We ran DFT (r2SCAN) on MnFe6Co (R-3m) and found that its atomic volume is 12.0 Å3/atom. When ReB26N27 (Cm) is calculated with r2SCAN+rVV10, the atomic volume is 8.9 Å3/atom.